Calculated properties

- indium disilicate [Fd-3m, No. 227], +1% biaxial strain in the (001) plane: GGA-PBEsol (remark: doubtful) hole mass (harmonic mean over directions) 1.585 m_e